Computed values

Task: estimate the r2SCAN ΔSCF on r2SCAN+rVV10 geometries result for a surface Ti atom (bonded to 3 N, and to 2 O of the adsorbate; 0.1 Å above the adsorbate-free surface's top heavy atom) beside reacted RuO4 (split into Ru (on Ti) and 4 × O (on Ti)) on bare TiN(111), ending in Ti (coverage 1.08 per nm²) (remark: its lab check passed, but had no case like this; its calibration, in a metal, may not carry over; other products may be lower).
Answer: BE(Ti 2p3/2) relative to the Fermi edge with single-line experimental calibration 454.86 eV

Q: What does HSE06 ΔSCF on r2SCAN+rVV10 geometries give for a surface Ti atom (bonded to 5 O and H; 0.8 Å below the adsorbate-free surface's top heavy atom) beside intact adsorbed SiH3(NiPr2) on bare, unpassivated (101) surface of the anatase polymorph of TiO$_{2}$ (coverage 0.86 per nm²) (remark: its lab check passed, but had no case like this; its calibration, in a metal, may not carry over; less sure, as electrons probably drifted into a level that the hole pulls down; less sure for a transition metal in a compound)?
A: The Ti 2p3/2 core-level binding energy (CLBE, from the surface's pre-adsorption vacuum level, aligned to one measured peak) is 463.47 eV.

Q: What does PBEsol ΔSCF on r2SCAN+rVV10 geometries give for a surface Ti atom (bonded to 10 Si, and to C of the adsorbate; 2.1 Å below the adsorbate-free surface's top heavy atom) beside reacted CF (split into C (on Si and Ti) and F (on Ti)) on bare C54-TiSi2(001) (coverage 0.64 per nm²) (remark: its lab check passed, but had no case like this; the thin slab distorts; the surface is metastable, as it has a lower form; its calibration, in a metal, may not carry over; other products may be lower)?
A: The BE(Ti 2p3/2) relative to the Fermi edge with single-line experimental calibration is 453.69 eV.

Task: estimate the PBEsol ΔSCF on r2SCAN+rVV10 geometries result for a Ti atom (bonded to 4 F, and to Mo of the surface) of intact adsorbed TiF4 on adsorbate-free Mo (110) facet (coverage 0.89 per nm²) (remark: its lab check passed, but had no case like this; its calibration, in a metal, may not carry over; less sure for a transition metal in a compound).
Answer: BE(Ti 2p3/2) relative to the Fermi edge with single-line experimental calibration 455.38 eV